formula, space group, case, theory, remark, result
Al2 Au2 Pr1, "P4/nmm, no. 129", +1.5% biaxial strain in the (110) plane, PBEsol, -, lattice parameter a 4.363 Å; c lattice constant 10.53 Å; ρ_calc 9.756 g/cm³; mean distance to the closest neighbouring atom 2.690 Å; shortest Au–neighbor distance in the first coordination shell 2.503 Å; maximum first-shell bond length around gold 2.584 Å
Ba1 Fe2 O6 Ti1, "P4/mmm, no. 123", -, MACE-MPA-0 (machine-learned potential), without LO-TO splitting, ω_max(Γ) 656 cm⁻¹
Mo2 Si6 W1, "C222, no. 21", -4.5% uniaxial strain along [010], PBEsol, -, maximum first-shell bond length around molybdenum 2.645 Å; average Poisson strain 0.868 %
ordered ZnSe0.25Te0.75, "Pmm2, no. 25", on the lattice of Mn4SeTe3, rev-vdW-DF2, -, mean distance to the closest neighbouring atom 2.632 Å; mean bond length between the Zn site and its 8 nearest neighbours 2.762 Å
Ni2Ag3Cu2Ga, Pmmm, at 6 GPa, PBEsol, -, volume 13.0 Å^3/atom
Cu1 Nb2 Pt1, "P4/mmm, no. 123", -, r2SCAN+SOC, -, DOS near E_F (about ±0.2 eV) 1.009 states/eV per atom
ordered LiTa0.5Nb0.5O3, "P4/mmm, no. 123", -, PBE, -, volume 12.4 Å^3/atom
PdTaNbS6, -, "sheet, +1% biaxial strain in its plane", PBE, -, DOS near E_F (about ±0.2 eV) 0.166 states/eV per atom